Calculated properties

- TiNb2Mo3Ga2 (C2), spin-orbit: if heavy: linear response in r2SCAN electron-phonon coupling strength 1.27
- gamma-SeO2, (1 0 2) facet: r2SCAN+rVV10 (remark: perhaps lowered by a distortion) surface energy 0.73 J/m2
- orthorhombic IrAsS3 (Pnma): HSE06+D3 high-frequency dielectric constant 12.72, lowest Γ-point optical vibrational wavenumber 54 1/cm, highest phonon frequency at Γ with the non-analytical term correction 424 1/cm
- MgS (F-43m): HSE06 magnetic moment per atom 0.00 μB/atom
- orthorhombic Cd2ZnI6 (Ccce): r²SCAN magnetic moment per atom 0.00 μB/atom
- rhombohedral Ti2Be2C3 (R-3m): r²SCAN ρph(300 K) along the best-conducting direction (r2SCAN) 10.57 μΩ·cm, resistivity anisotropy ρ_max/ρ_min (r2SCAN) 3.08, r2SCAN electron-phonon resistivity at 77 K in the Ziman approximation 0.45 μΩ·cm, phonon-limited TCR at 300 K 0.567 % per K, electron transport lifetime τtr at 300 K (Drude model, r2SCAN) 30.1 fs, intraband plasma energy at the r2SCAN level 3.45 eV
- hexagonal YTa3O6 (P-62m), start: r²SCAN, carriers: both: G₀W₀@r2SCAN smallest principal electron effective mass (G₀W₀) 0.86 m_0, electron effective mass m* from one-shot GW along the axis of largest mass 1.87 m_0, assured DOS mass md* for electrons from G₀W₀ 2.77 m_0, electron complexity factor (G0W0) 3, assured electron complexity factor (G0W0) 3, G0W0 hole effective mass along the lightest direction 0.66 m_0
- trigonal Te7S (P3_221), temperature: 600, bands: hse06, carriers: electrons, doping: 19: phonons at Γ and the response to a field (r2SCAN+rVV10) static relative permittivity supplied to AMSET 35.9, polar phonon effective energy ħω_eff 12 meV